## beta-Si3N4 in P63/m, C on Si's site next to C on Si's site, net spin 0 μB at charge 0 and 1 μB at charge -1, in a metastable form at charge -1
DD-r2SCAN results
remark: one charge is never the lowest (negative U); the pair isn't bound at some charges; such values missed their lab check
photon energy of vertical emission on electron capture at charge 0, if radiative: 1.86 eV
vertical photoionisation energy for electron release from charge state -1: 3.94 eV
classical (Franck-Condon) emission energy for radiative hole capture at charge -1: 3.01 eV
vertical valence-band-to-defect transition energy, initial charge 0: 5.09 eV

## rutile TiO2 in P42/mnm, Au on Ti's site, net spin 0 μB at charge -1 and 1 μB at charge -2
HISS + one-dimensional multiphonon theory with HSE06 coupling results
remark: depends on the cell's size; the host also self-traps holes; a lower state was found; other routes probably dominate; depends on where the coupling is taken; such values missed their lab check badly, and real capture can be far faster
σ_p (direct multiphonon, 300 K, q = -2): 1.6e-24 cm²

## oxidation of the Si–Si bond in the silicon cluster model SiH(SiH3)2-SiH3 by HO2⁻ in aqueous solution, no additional explicit water molecules, 1 M etchant, stepwise oxidation
DLPNO-CCSD(T)/CBS//B3LYP-D4 plus ωB97M-V/SMD solvation results
remark: this method missed its lab check; the change with temperature is unreliable; with so few waters the barrier may be far off
per-bond log10 TST rate (rate in s⁻¹) for 1 M etchant at T = 80 °C: 7.9

## CH3 on Al/Ir-terminated IrAl(110) with 9.8 preadsorbed F atoms/nm², simulation cell of 1.02 nm² in the surface plane
r2SCAN+rVV10//rev-vdW-DF2 results
remark: the same calculation in rev-vdW-DF2 missed its lab check on clean surfaces; the surface itself rearranges; the layer rearranges into a higher form than its reference, and a lower one may exist; an adsorbed state may be short-lived; the layer has a lower arrangement that the search missed; the search may have missed a lower arrangement of the layer; may include a further rebuilding of the surface
E_ad (negative = bound): -2.03 eV
adsorption energy penalty vs. the clean surface (positive = weaker binding): -0.11 eV

## AlN(0001), with three F for every four top Al atoms, C atom (in CH3; bonded to 3 H, and to Al of the surface) of reacted GaMe3 (split into C2H6Ga (on Al and F) and CH3 (on Al)), coverage 1.00 per nm²
r2SCAN ΔSCF on r2SCAN+rVV10 geometries results
remark: its lab check passed, but had no case like this; the slab has an unscreened polarization field; the slab's own field lowers the top's lines by roughly 0.55 eV against the substrate's; other products may be lower
C 1s core-level binding energy (CLBE, from the surface's pre-adsorption vacuum level, aligned to one measured peak): 288.50 eV

## Al on Ga's site with added H near the interface of amorphous SiO2 on β-Ga2O3(-201), 2.5 Å into the β-Ga2O3 from interface 1
DFT-r2SCAN results
remark: one site in one model; not checked against measurements
binding energy (positive if bound) relative to interstitial H 5.2 Å into the β-Ga2O3 (Fermi level at mid-gap of β-Ga2O3): 0.12 eV
binding energy (positive if bound) relative to interstitial H 5.2 Å into the β-Ga2O3 (Fermi level at the CBM of β-Ga2O3): 0.12 eV

## amorphous In-Ga-Zn oxide (In:Ga:Zn = 1:1:2), In atom (with a share of the trapped electrons; neighbours O at 2.09, 2.23, 2.23 and 2.42 Å; nearest metal Zn at 2.74 Å; 4.04 Å from the defect) at interstitial H (charge -1; as a hydroxyl; nearest metals Zn at 2.2 Å, In at 2.4 Å, Zn at 2.4 Å, Zn at 2.7 Å and Zn at 3.0 Å)
r2SCAN ΔSCF results
remark: not checked against measurements; a learned potential made the glass; it may ionize in a larger cell; metals trap two of the electrons, and in HSE06 such forms are almost never as stable as charge +1; without the cell's charged background, about 0.2 eV higher per unit of positive charge
ΔE_B(In 3d) with respect to the pristine-film In average: -0.66 eV

## amorphous ternary oxide containing indium and zinc in a mole ratio of 2 to 1, O atom (of a hydroxyl; neighbours Zn at 2.01 Å (which has 5 O), Zn at 2.15 Å (5 O), In at 2.19 Å (6 O); H at 0.965 Å; 0.96 Å from the defect) at interstitial H (charge -1; as a hydroxyl; nearest metals Zn at 2.4 Å, In at 2.5 Å, Zn at 2.8 Å, Zn at 2.8 Å and Zn at 2.9 Å)
r2SCAN ΔSCF results
remark: a learned potential made the glass; it may ionize in a larger cell; metals trap two of the electrons, and in HSE06 such forms are almost never as stable as charge +1; includes a lasting rearrangement of the glass; without the cell's charged background, about 0.2 eV higher per unit of positive charge
ΔE_B(O 1s) with respect to the pristine-film O average: 1.34 eV

## m-hafnium oxide, (Sc_{Hf} + Ta_{Hf}) complex, charge +1, spin 1/2, about C1 symmetry, nucleus: Sc with 7 O at 2.05 to 2.31 Å, part of the defect, 2.19 Å from the atom with the most spin
PBEsol on HSE06 geometries results
remark: not checked against measurements
e²qQ/h of ⁴⁵Sc: -11.7 MHz

## amorphous In-Zn oxide (In:Zn = 5:1), In atom (bonded to 5 O; to 6 O without the defect; 3.01 Å from the defect) at an O vacancy (charge 0; the missing O was bonded to 2 In and 1 Zn; nearest metals Zn at 1.7 Å, In at 2.1 Å, In at 2.5 Å, Zn at 2.7 Å and In at 3.0 Å)
LAK on r2SCAN geometries results
remark: such values missed their lab check, which had only other elements; a learned potential made the glass; it may ionize in a larger cell
indium-115 quadrupolar coupling C_Q: 174 MHz

## unsupported (-111) nanosheet comprising 6 cationic layers of m-ZrO2 (P21/c), both faces carrying 2 H2O each, Sr-doped (1 Sr for Zr, 1 V_O) per 44 Å² cell, dopants just beneath the outermost cation layer
one-shot HSE06 on r2SCAN+rVV10 orbitals and geometries results
remark: the same calculation in r2SCAN+rVV10 missed its lab check
dopant segregation energy referenced to the mid-film site, negative when segregation is favored: -0.228 eV per Sr

## Cl-adsorbed GaN(10-10) (θ = 6.1 Cl/nm², initially adsorbate-free surface), removal of one surface atom as GaCl3(g), lateral cell area of 0.99 nm²
rev-vdW-DF2//r2SCAN+rVV10 results
remark: not checked against measurements; a rebuilt layer, which a real surface needn't reach; an upper bound
energy of removal at the most favourable site found, using surface ligands where any are needed: 3.05 eV

## zinc-blende boron nitride, vanadium replacing B, total spin moment of 2 μB in the 0 charge state and 3 μB in the -1 charge state
DFT-r2SCAN results
configuration-coordinate difference ΔQ between the q = 0 and q = -1 equilibrium geometries: 0.73 amu^½ Å
largest atom displacement on changing charge state, 0/-1: 0.09 Å

## reaction Ni(CH2CHCH2)(Cp)* → Ni(CH2CHCH)(Cp)* + H* on Si-terminated NiSi2(111) precovered with 5.2 H per nm², simulation cell of 1.15 nm² in the surface plane
harmonic transition-state theory on optB88-vdW//rev-vdW-DF2 results
remark: the same calculation in rev-vdW-DF2 missed its lab check on clean surfaces' barriers; may be too fast, as any rise to the separated fragments isn't counted
log10 of the forward rate constant in s⁻¹ at 200 °C: 2.2
log10 of the forward rate constant in s⁻¹ at 300 °C: 4.2
log10 of the forward rate constant in s⁻¹ at 400 °C: 5.6
log10 of the reactive sticking probability at 300 °C, assuming no blocking by the layer: -0.4

## the reaction SiHCl3* → SiHCl2* + Cl* on Si-terminated tetragonal WSi2(112) precovered with 8.0 Cl per nm², 1.24 nm² cell
rev-vdW-DF2 results
remark: this method missed its lab check on clean surfaces' barriers; the layer has a lower arrangement that the search missed; the surface itself rearranges; counts from the reactant's rearranged layer; the top may be too high, as its layer is in a higher form than the reactant's; may include a further rebuilding of the surface
energy of the activated complex relative to the reactant in the gas phase: 3.28 eV
coverage-induced shift of the transition-state energy from its clean-surface value, both relative to the gas phase: 3.15 eV

## Si-Si bond oxidation by peracetic acid in water (Si cluster model Si(OH)3-SiH2SiH3), 3 more waters included explicitly, 1 mol dm⁻³ etchant, oxidation proceeds stepwise
ωB97M-V/SMD//B3LYP-D4 results
remark: this method missed its lab check
Gibbs free energy of the reactant complex relative to the separated reactants at 25 °C: 14.9 kJ/mol
Gibbs free energy difference ΔG at 25 °C of transition state 1 (Si-O formation accompanied by H transfer) with respect to the sum of the isolated reactants: 64.3 kJ/mol
free energy of the adduct intermediate relative to the isolated reactants at 25 °C: 60.5 kJ/mol
relative free energy ΔG of transition state 2 (Si–O formation with rupture of Si–Si and O–O) at 25 °C with the separated reactants taken as zero: 74.4 kJ/mol
Gibbs free energy change from the separated reactants to the product complex at 25 °C: -526.6 kJ/mol

## isolated Pt adatom on Nb(110)
DFT-PBEsol results
remark: the same calculation in r2SCAN+rVV10 missed its lab check on barriers
E_a for hopping along the fast-diffusion direction: 0.575 eV

## dimolybdenum carbide in Pbcn, No. 60, vacancy-mediated migration of Ti, substituting for Mo, with an Mo vacancy partner, cell setting a < c < b
DFT-r2SCAN results
remark: this method missed its lab check
activation energy of diffusion at a fixed vacancy concentration: 2.65 eV

## ruthenium in Fm-3m, No. 225, isotropic in-plane tensile strain, (100) orientation, out-of-plane lattice spacing optimized
DFT-r2SCAN results
remark: run without spin, though a magnetic state lies lower at the highest stress; past the first instability in r2SCAN
d(Ru–Ru) of the most stretched bond at a biaxial strain of 13%: 3.024 Å
d(Ru–Ru) of the most stretched bond at a biaxial strain of 14%: 3.051 Å

## antipolar orthorhombic (Pbca) Hf0.5Zr0.5O2 doped with 3.12 cat.% Ba, charge-compensated by oxygen vacancies on 1.56% of the O sites, polar-phase (111) in-plane lattice, ε_∥ = +2%, this phase in its lowest-energy epitaxial orientation, single quasirandom Zr16Hf15BaO63 supercell
r2SCAN+rVV10 results
remark: not checked against measurements
energy relative to the polar orthorhombic Pca2_1 film: -4.4 meV per formula unit

## aqueous-phase reaction of H2O with Si(SiH3)(OH)2-SiH3 (Si cluster model) that breaks the Si-Si bond, direct reaction in pure water with 4 more waters included explicitly, no intermediate adduct
ωB97M-V/C-PCM//B3LYP-D4 results
remark: this method missed its lab check
Gibbs free energy of the reactant complex relative to the separated reactants at 25 °C: 14.5 kJ/mol
ΔG(TS1) vs. separated reactants (Si-O forms, Si-Si breaks, H transfer, 25 °C): 95.1 kJ/mol
free energy at 25 °C of the bond-cleaved intermediate with a new group on the centre, relative to the isolated reactants: 78.4 kJ/mol
Gibbs free energy change from the separated reactants to the product complex at 25 °C: -94.9 kJ/mol

## 4H-SiC in P63mc, Al on Si's site next to Be on Si's site, 4H polytype, charge -1, spin 1, on the hexagonal site of Si and the hexagonal site of Si, about C1 symmetry, nucleus: Be with 3 C at 1.78 to 1.90 Å, part of the defect, 2.19 Å from the atom with the most spin
r2SCAN on HSE06 geometries results
remark: the ground state is unsure
A_iso(⁹Be): 4.63 MHz
axial component b of the beryllium-9 hyperfine tensor (A∥ = A_iso + 2b): 0.66 MHz
Voronoi spin population of the atom: 0.097 electrons

## gaseous SiBr, name: bromosilylidyne radical
G0W0@ωB97X-D3(BJ)//ωB97X-D3(BJ) results
remark: not checked against measurements
ionisation energy of occupied level 7, counted from the highest, degenerate levels grouped: 24.5 eV

## RuSi in Pm-3m, Al on Si's site
DFT-r2SCAN results
Bader charge on Al: 2.24 e
Al site moment, m(Al): 0 Bohr magnetons
Ω_rel: 0.5 Å3
minimum Al-Ru distance: 2.56 Å
minimum Al-Si distance: 2.89 Å